First-principles data

PbTe0.886S0.114 (space group Fm-3m), random alloy by DFT-HSE06 → computed band gap bowing parameter 0.16 eV
triclinic CuWO₄ (cupric tungstate) (space group #2), (221) surface, outermost layer 2 O, subsurface CuO, from the bulk band edges by DFT-r2SCAN → EA 5.9 eV